Simulation summary

α-cristobalite SiO2(101) surface with 4.9 single silanol groups per nm², O atom (in C4H10GaO3; bonded to O and Ga; accepting an H bond from O) of the adsorbed product of the step O-GaEt2* + O3 → O-GaEt(OOOEt)* (earlier: GaEt3 binds at O-H and loses Et as C2H6), coverage 0.61 × 10¹⁴ cm⁻² | r2SCAN+rVV10 (remark: the product may have lower forms) | d(O–O): 1.44 Å | d(O–Ga): 1.85 Å | d(H···A) of the H-bond accepted from O: 1.63 Å | vertical position with respect to the top non-H surface atom prior to adsorption: 1.2 Å
slab of Si0.5Ge0.5(100)-(2×1) with one Cl at each end of every surface dimer, one impact of a neutral 25 eV H atom, θ = 0°, impact point 0.1 Å from the uppermost Si atom, impact parameter 0.64 Å to an Cl at +1.9 Å and 0.10 Å to an Si at 0 Å relative to the top, T_s = 0 K, at the instant of maximum projectile force | PBEsol on r2SCAN geometries (remark: not checked against measurements; one trajectory, not a mean) | P.E. w.r.t. the resting slab and a non-interacting projectile: 8.97 eV